Computed values

diamond cubic silicon (space group Fd$\bar{3}$m), Ti at a substitutional site (TiSi), charge -1, spin 1/2, about D2d symmetry, nucleus: Ti with 4 Si at 2.50 Å, part of the defect and with the most spin
functional: r2SCAN on HSE06 geometries
remark: sensitive to the k-mesh
net spin within the atom's Voronoi cell: 0.593 electrons